DFT results

compound & system & method & remark & change in initial-state Hf 4f binding energy caused by the defect at one atom 3.5 Å from its centre [eV] & initial-state ΔBE(Ti 2p) due to the defect (avg. of 2 atoms, 3.5 Å from defect center) [eV] & change in initial-state O 1s binding energy caused by the defect at one atom 3.6 Å from its centre [eV] \\
\hline
TiN(001)–monoclinic HfO$_{2}$(010)–TiN(001) sandwich structure & Y on Hf's site (2.8 Å into the monoclinic HfO2(010) from the electrode's outer plane; nearest its centre are Y at 0.0 Å, O at 2.1 Å and O at 2.2 Å) in a stack & PBEsol on r²SCAN geometries & atoms' shifts narrowly missed their lab check; one small model of the interface; the stack has a lower, rebuilt form & 0.01 & 0.06 & -0.10 \\